Simulation summary

initially bare Al(111), after adsorbing 29.0 H per nm², 0.83 nm² cell by r²SCAN+rVV10 (remark: a rebuilt layer, which a real surface needn't reach) => average backbond length to Al before the modification for surface Al bound to 1 of the added H (intact backbonds only) 2.830 Å, mean bond distance from surface Al carrying 1 added H to its back-bonded Al neighbors, intact bonds, after modification 2.854 Å